{"formula": "amorphous InGaZnO4 of low density (5.53 g/cm³)", "case": "O atom (bonded to 1 In, 1 Ga and 1 Zn; 3.83 Å from the defect) at interstitial H (charge -1; as a hydroxyl; nearest metals Ga at 2.3 Å, Ga at 2.4 Å, Ga at 3.0 Å, Ga at 3.0 Å and Ga at 3.1 Å)", "xc": "LAK on r2SCAN geometries", "remark": "such values missed their lab check; a learned potential made the glass; metals trap two of the electrons, and in HSE06 such forms are almost never as stable as charge +1; includes a lasting rearrangement of the glass", "¹⁷O quadrupolar coupling constant C_Q [MHz]": -4.58}